Computed values

triclinic RbHgBiBr5Cl (P1, no. 1) was studied in r²SCAN, where its conduction-band effective mass equals 0.87 mₑ. Within LDA, cubic barium rhodium vanadium oxide Ba2RhVO6 (Fm-3m, no. 225) (remark: doubtful) is found to have a conduction-band effective mass of 0.32 mₑ. Within r²SCAN, rhombohedral rubidium cadmium tin bromide Rb2CdSnBr6 (R3, no. 146) is found to have a conduction-band effective mass of 0.33 mₑ. tetragonal Ca3ZnN2O (P4/mmm, no. 123) was studied in GGA-PBEsol, where its conduction-band effective mass equals 1.02 mₑ. Within r²SCAN, orthorhombic potassium lithium antimonide KLi2Sb (Pmmn, no. 59) is found to have a conduction-band effective mass of 0.31 mₑ. AgHI2 (I4/mcm) was studied in r2SCAN+D4, where its conduction-band effective mass equals 0.19 mₑ. trigonal Zn2SCl2 (P-3m1, no. 164) was studied in r2SCAN+D3(BJ), where its conduction-band effective mass equals 0.37 mₑ. tetragonal RbK2TeF (P4/mmm, no. 123) was studied in r²SCAN, where its conduction-band effective mass equals 0.29 mₑ. NaCaAlH6 (F-43m) was studied in HSE, where its conduction-band effective mass equals 0.51 mₑ. Within rMS-RPBEl, monoclinic rubidium potassium indium bromide Rb2KInBr4 (P2/m, no. 10) (remark: doubtful) is found to have a conduction-band effective mass of 0.72 mₑ. Within rMGGAC, monoclinic indium gallium aluminum telluride InGaAl4Te6 (Cm, no. 8) (remark: doubtful) is found to have a conduction-band effective mass of 0.46 mₑ. tetragonal calcium tin phosphide CaSnP2 (I-42d, no. 122) was studied in r²SCAN, where its conduction-band effective mass equals 0.68 mₑ. triclinic Cs2ZrBr3Cl3 (P1, no. 1) was studied in rMGGAC (remark: doubtful), where its conduction-band effective mass equals 2.60 mₑ. monoclinic InGaSSe (C2/m, no. 12) was studied in LDA, where its conduction-band effective mass equals 0.26 mₑ. Within MVS, trigonal barium silver cadmium arsenide Ba3Ag2Cd2As4 (P-3m1, no. 164) (remark: doubtful) is found to have a conduction-band effective mass of 0.23 mₑ. Within r2SCAN+rVV10, rhombohedral lead mercury zinc telluride Pb2Hg2Zn3Te7 (R3m, no. 160) is found to have a conduction-band effective mass of 0.63 mₑ.